LAK on r²SCAN geometries predicts that an In atom (neighbours O at 2.04, 2.06, 2.18, 2.29 and 2.56 Å; nearest metal Zn at 3.03 Å; 2.84 Å from the defect) at an O vacancy holding one H (charge 0; as H on metal; the missing O was bonded to 3 In and 1 Ga; nearest metals Ga at 1.9 Å, In at 2.3 Å, In at 2.5 Å, In at 2.8 Å and In at 2.9 Å) in low-density a-InGaZnO<sub>4</sub> (ρ = 5.53 g/cm³) (remark: a learned potential made the glass; this form is never the stable one in HSE06) has a net s spin on the atom (in its PAW sphere) of 0.000 electrons, a net p spin on the atom (in its PAW sphere) of 0.002 electrons and a net d spin on the atom (in its PAW sphere) of 0.005 electrons.